* Si3N4(0001) (β phase, NH2: 6.0 nm⁻², NH: 6.0 nm⁻²), N atom (in Cl3H5HfN3Ti; bonded to 2 H and Hf; donating an H bond to N) of the adsorbed product of the step Hf-N-H* + TiCl4 → Hf-N-TiCl3* + HCl (earlier: HfCl4 binds at N-H and loses Cl as HCl, then NH3 replaces the grafted group's Cl with NH2, releasing HCl (three times)), coverage 0.67 per nm²: r²SCAN+rVV10 (remark: the product may have lower forms) min. N-H bond distance 1.01 angstrom, longest N–H bond 1.02 angstrom, d(N–Hf) 2.02 angstrom, length of the hydrogen bond donated to nitrogen, measured between H and the acceptor 2.17 angstrom, perpendicular height above the outermost heavy atom of the adsorbate-free substrate 1.4 angstrom
* hydroxylated monoclinic HfO2 (001) facet with 7.6 μ-OH groups per nm², N atom (bonded to 2 H and N, and to Hf of the surface; donating an H bond to O) of intact adsorbed N2H4, coverage 0.95 per nm²: r²SCAN+rVV10 min. N-H bond distance 1.02 angstrom, longest N–H bond 1.03 angstrom, d_N-N 1.44 angstrom, N(adsorbate)-Hf(surface) bond distance 2.45 angstrom, length of the hydrogen bond donated to oxygen, measured between H and the acceptor 1.81 angstrom, perpendicular height above the outermost heavy atom of the adsorbate-free substrate 0.7 angstrom
* AlN(0001), with OH on three in four of the top Al atoms and H2O on the rest, N atom (in C2H8N, which has no bond to the surface; bonded to 2 H and 2 C; donating 2 H bonds to O) of reacted HNMe2 (turned into C2H8N (with H from the slab, with no bond to the surface)), coverage 1.00 per nm²: r²SCAN+rVV10 (remark: the slab has an unscreened polarization field; the surface is metastable, as it has a lower form; other products may be lower) min. N-H bond distance 1.04 angstrom, longest N–H bond 1.09 angstrom, d(N–C) 1.47 angstrom, minimum hydrogen–acceptor distance in hydrogen bonds donated to oxygen 1.49 angstrom, perpendicular height above the outermost heavy atom of the adsorbate-free substrate 1.9 angstrom
* bare monoclinic ZrO2(-111), N atom (bonded to 2 H and N, and to Zr of the surface; donating an H bond to O) of intact adsorbed N2H4, coverage 0.75 per nm²: r²SCAN+rVV10 min. N-H bond distance 1.02 angstrom, longest N–H bond 1.04 angstrom, d_N-N 1.45 angstrom, N(adsorbate)-Zr(surface) bond distance 2.48 angstrom, length of the hydrogen bond donated to oxygen, measured between H and the acceptor 1.88 angstrom, perpendicular height above the outermost heavy atom of the adsorbate-free substrate 0.9 angstrom